When a neutral N interstitial in MnPt5P in P4/mmm (28-atom cell, from the pure elements) is calculated with HSE06 (remark: doubtful: it includes the strain energy of another functional's geometry), the formation energy E_f is 3.19 eV.
When a neutral V(Ga) center (4-fold site) in ordered Mg₀.₅Zn₀.₅Ga₂O₄ in C2/m (28-atom supercell, referenced to the pure elements) is calculated with PBEsol, the formation energy E_f is 8.89 eV.
When a neutral V(Te) center (next to 2 Rh, 1 Ru and 1 Te) in RhRuTe₄ in P2₁/c (24-atom supercell, referenced to the pure elements) is calculated with r2SCAN+SOC (remark: doubtful: it includes the strain energy of another functional's geometry), the formation energy E_f is 1.96 eV.
When a neutral W vacancy (site 1 of 2) in TiNbW4N6 in Pmm2 (48-atom cell, from the pure elements) is calculated with vdW-DF-cx (remark: doubtful: it includes the strain energy of another functional's geometry), the formation energy E_f is -1.22 eV.
We ran r2SCAN on a neutral V(Se) center (site 5 of 5) in ordered ZrSnS₁.₅Se₂.₅ in P3m1 (36-atom supercell, referenced to the pure elements) (remark: doubtful: it includes the strain energy of another functional's geometry) and found that its formation energy E_f is 3.33 eV.
When a neutral V(K) center in TaLa₂KO₆ in C2/m (40-atom supercell, referenced to the pure elements) is calculated with r2SCAN, the formation energy E_f is 4.29 eV.
When a neutral Oᵢ center in SrAsH in R3m (48-atom supercell, referenced to the pure elements) is calculated with AM05 (remark: doubtful: it includes the strain energy of another functional's geometry), the formation energy E_f is -2.08 eV.
We ran MS-B86bl on a neutral La(Al) center in AlRh₃La₂ in R3̄m (24-atom supercell, referenced to the pure elements) (remark: doubtful: it includes the strain energy of another functional's geometry) and found that its formation energy E_f is 2.50 eV.
When a neutral V(N) center (next to 3 Nb and 3 Ti) in WNbTiN₃ in P3m1 (24-atom supercell, referenced to the pure elements) is calculated with SCAN (remark: doubtful: it includes the strain energy of another functional's geometry), the formation energy E_f is 4.49 eV.
We ran PET-OMat-S (machine-learned potential) on a neutral Pt-on-Yb antisite in YbPtSb in F-43m (24-atom cell, from the pure elements) and found that its formation energy E_f is 4.27 eV.
When a neutral Mg(Pd) center (site 3 of 5) in Pd₁₂Zr₃Mg in P4/mmm (32-atom supercell, referenced to the pure elements) is calculated with PBEsol, the formation energy E_f is 0.95 eV.
We ran r2SCAN on a neutral V(Sn) center (site 2 of 3) in ordered Sn₀.₃Si₀.₇ in Imm2 (30-atom supercell, Sn-rich conditions) and found that its formation energy E_f is 1.15 eV.